Task: estimate the r2SCAN+rVV10 result for RhPtS4 (C2/m, no. 12).
Answer: principal component of the electric field gradient at the rhodium site 3.97 ×10²¹ V/m² and (Vxx − Vyy)/Vzz at the Rh site 0.38

Task: estimate the r2SCAN+rVV10 result for P4O7Se (P-1, no. 2).
Answer: principal component of the electric field gradient at the selenium site 47.4 ×10²¹ V/m² and (Vxx − Vyy)/Vzz at the Se site 0.09

Task: estimate the r2SCAN+rVV10 result for AgKCsP (P21/m, no. 11).
Answer: principal component of the electric field gradient at the cesium site -7.33 ×10²¹ V/m², (Vxx − Vyy)/Vzz at the Cs site 0.59, Cs NQCC (absolute value) 0.608 MHz, highest-frequency Cs NQR line 0.125 MHz, principal component of the electric field gradient at the potassium site 0.97 ×10²¹ V/m² and (Vxx − Vyy)/Vzz at the K site 0.79

Q: What does r2SCAN give for corundum-type thallium(III) oxide?
A: The principal component of the electric field gradient at the thallium site is 12.5 ×10²¹ V/m², the (Vxx − Vyy)/Vzz at the Tl site is 0.00, the principal component of the electric field gradient at the oxygen site is -5.97 ×10²¹ V/m², the (Vxx − Vyy)/Vzz at the O site is 0.53, the O NQCC (absolute value) is 3.69 MHz and the highest-frequency O NQR line is 1.06 MHz.

Task: estimate the r2SCAN result for Al2Sc3Ge4 (C2/m, no. 12).
Answer: principal component of the electric field gradient at the aluminum site 1.47 ×10²¹ V/m², (Vxx − Vyy)/Vzz at the Al site 0.64, Al NQCC (absolute value) 5.21 MHz and highest-frequency Al NQR line 1.46 MHz

Q: What does r2SCAN+rVV10 give for BiSr4I5 (C2/m, no. 12)?
A: The principal component of the electric field gradient at the bismuth site is 4.21 ×10²¹ V/m², the (Vxx − Vyy)/Vzz at the Bi site is 0.89, the Bi NQCC (absolute value) is 43.0 MHz and the highest-frequency Bi NQR line is 6.68 MHz.

Q: What does r2SCAN give for silver indium sulfide (R-3m, no. 166)?
A: The principal component of the electric field gradient at the silver site is -21.6 ×10²¹ V/m², the (Vxx − Vyy)/Vzz at the Ag site is 0.00, the principal component of the electric field gradient at the indium site is 1.54 ×10²¹ V/m², the (Vxx − Vyy)/Vzz at the In site is 0.00, the In NQCC (absolute value) is 28.8 MHz and the highest-frequency In NQR line is 4.80 MHz.

Q: What does r2SCAN give for Rh3As2 (P-4m2, no. 115)?
A: The principal component of the electric field gradient at the arsenic site is 9.02 ×10²¹ V/m², the (Vxx − Vyy)/Vzz at the As site is 0.11, the As NQCC (absolute value) is 67.8 MHz and the highest-frequency As NQR line is 34.0 MHz.